Crystal	Space group	Case	Theory	Remark	Result
ScZr2InN	P4/mmm	neutral vacancy on the Sc sublattice (V(Sc)), 30-atom supercell, referenced to the pure elements	GGA-PBEsol	-	formation energy 2.1 eV
YPd4Zn8	C2/m	neutral vacancy on the Zn sublattice (V(Zn)) (site 1 of 4), 26-atom supercell, referenced to the pure elements	SG4	doubtful: it includes the strain energy of another functional's geometry	formation energy 1.2 eV
Cs4KLiFe2F12	R-3m	Pb substituting for Fe, 1 in 4	GGA-PBEsol	-	ΔE_sub 1.4 eV
LaIrGe2Si	I4mm	(100) slab, slab thickness = 4.4 Å	vdW-DF2	-	density of electronic states g(E) within roughly 0.2 eV on either side of the Fermi level 0.689 states/eV per atom
Cr3Ni5	Cmmm	neutral vacancy on the Cr sublattice (V(Cr)) (next to 2 Cr and 10 Ni), 32-atom cell, Ni-rich growth conditions	r²SCAN	-	formation energy 4.9 eV
La2Ag4ZnGa3	P-4m2	neutral vacancy on the La sublattice (V(La)), 30-atom supercell, referenced to the pure elements	HSE06	doubtful: it includes the strain energy of another functional's geometry	formation energy 3.9 eV
K2NaGaAs2	-	(010) film, ~7 Å thick	PBEsol+D3(BJ)	-	electron affinity 1.4 eV
MgCd3SeTe3	P3m1	(11-20) slab, slab thickness = 9.0 Å	GGA-PBEsol	-	electron affinity 3.9 eV
AgBO2	I-42d	-	r²SCAN	-	lattice parameter a 4.671 Å; cell length c 6.761 Å; D_calc 6.785 g cm⁻³; avg. NN distance r_NN 1.725 Å; shortest interatomic contact 1.500 Å
Cs2TlMnCl6	Fm-3m	(110) slab, slab thickness = 7.5 Å	SevenNet-l3i5 (machine-learned potential)	-	surface energy per unit area 0.1 J m-2
MgPt5P	P4/mmm	S at the P position (S(P)), substitution level 1/4	OFR2	-	density of electronic states g(E) within roughly 0.4 eV on either side of the Fermi level 0.382 states/eV per atom
La2ZnN2	I4/mmm	C at the N position (C(N)), substitution level 1/10	GGA-PBEsol	-	ΔE_sub 2.5 eV
marcasite-type RuN2	-	-	r2SCAN+SOC	-	mean atomic volume 9 Å3/atom
Y3As2Bi	P-3m1	-	OFR2	-	density of electronic states g(E) within roughly 0.4 eV on either side of the Fermi level 0.185 states/eV per atom
MgCu2SiSSe3	Cm	-	GGA-PBEsol	doubtful	relative permittivity ε_r (electronic contribution, averaged over directions) 8.124; mean long-wavelength refractive index 2.850
Ga2PBi	I-42d	neutral vacancy on the P sublattice (V(P)), 32-atom supercell, referenced to the pure elements	r²SCAN	-	formation energy 3.1 eV
Ta2WMo2	Fmm2	-	HSE06	-	density of electronic states g(E) within roughly 0.4 eV on either side of the Fermi level 0.521 states/eV per atom
GeP	P-3m1	sheet, 3-layer	rev-vdW-DF2	-	cleaving energy 0.4 J m-2
Hf2Ta2C3	R3m	(11-20) surface, 6.4 Å film	BEEF-vdW	doubtful: it includes the strain energy of another functional's geometry	surface energy per unit area 3.2 J m-2
PtNiF2	R-3m	-	r²SCAN	doubtful	density of electronic states g(E) within roughly 0.2 eV on either side of the Fermi level 0.392 states/eV per atom; avg. Fermi velocity v_F 4.652 10⁵ m/s; spin polarisation in the vicinity of the Fermi level -61.00 %
wurtz-stannite Cu2ZnSiS4	-	Re at the Si position (Re(Si)), substitution level 1/4	HSE06	-	ΔE_sub 2.9 eV
TiAu2Cu	P4/mmm	-	r²SCAN	-	density of electronic states g(E) within roughly 0.4 eV on either side of the Fermi level 0.509 states/eV per atom; spin polarisation in the vicinity of the Fermi level 25.85 %; max. atomic spin moment m_s 0.749 μ_B
PdTe2	Pnma	-	r²SCAN	-	lattice parameter a 14.14 Å; unit-cell parameter b 4.076 Å; cell length c 5.280 Å
CaIrO3	P6322	Sb at the Ir position (Sb(Ir)), substitution level 1/6	r2SCAN+rVV10	-	density of electronic states g(E) within roughly 0.4 eV on either side of the Fermi level 0.381 states/eV per atom